formula  symmetry  method  atomic volume [Å^3/atom]
ordered CuIn0.2Al0.8  P4/mmm  HSE06 hybrid DFT  14
HfSnO4  Cmmm  DFT (PBEsol)  12